Calculated properties

Calculations on a free-standing (111) film of 5 cation layers cut from non-polar orthorhombic (Pbcn) Hf0.5Zr0.5O2 (indexed on a 4.9 × 5.7 × 5.2 Å cell, Hf and Zr in alternate planes, with 2 H2O taken up on each face per 48 Å² cell) with r²SCAN+rVV10 (remark: this method missed its lab check; it may have no barrier to the lower form; only metastable) yield a surface energy (mean of both faces, relative to the crystal and free H2O at 0 K) of 0.4 J/m2.
With PBEsol on HSE06 geometries, we obtain for La on Hf's site next to Ta on Hf's site in HfO2 [Pca21] (charge -1, spin 1/2, about C1 symmetry, nucleus: Hf with 7 O at 2.04 to 2.24 Å, 3.51 Å from the atom with the most spin) (remark: hardly checked against measurements for such a metal; the electron may be partly the host's own; the isotropic part lacks core polarization) an isotropic ¹⁷⁷Hf hyperfine coupling a of 21.2 MHz and an axial ¹⁷⁷Hf hyperfine coupling b (A∥ = a + 2b) of 0.74 MHz.